Simulation summary

Task: estimate the HSE12 result for V4CN3 (P2/m).
Answer: density of states within about 0.2 eV of the Fermi level 0.313 states/eV per atom

Task: estimate the PBEsol result for tetragonal Br2Cl4Cs2Mn (I4/mmm, #139).
Answer: lowest optical phonon at the zone centre (negative if imaginary) 43.28 cm⁻¹